Computed values

When the etch step (*O)3SiCl + HCl(g) → (*O)2SiCl2 + *OH (HCl breaking the Si-O back bond) on OH-functionalized amorphous SiO₂ at 4.1 OH/nm² (reaction site: Si, initial bonds to O: 1.61, 1.62 and 1.64 Å, to Cl: 2.04 Å, bond broken: 1.64 Å, cell area: 1.45 nm²) is calculated with r2SCAN+rVV10 (remark: one patch of a glass that a learned potential made; one site of one small amorphous model; the reference surface relaxed to a lower form; the surface is metastable, as it has a lower form; charges from the smooth valence density), the atoms-in-molecules charge on the reacting oxygen atom in the transition structure is -1.55 e, the atoms-in-molecules charge on the reacting silicon atom in the transition structure is 3.11 e, the atoms-in-molecules charge on the reacting chlorine atom in the transition structure is -0.68 e and the atoms-in-molecules charge on the reacting hydrogen atom in the transition structure is 0.66 e.